crystal, space group, functional, C44 [GPa], Poisson's ratio (Voigt–Reuss–Hill average), polycrystalline longitudinal sound velocity [km s⁻¹], transverse acoustic velocity v_T in polycrystalline form [km s⁻¹], Debye temperature from elastic constants [K]
Ti₄NbC₄, I4/m, MACE-MPA-0 (machine-learned potential), 135.7, 0.237, 9.082, 5.334, 780.9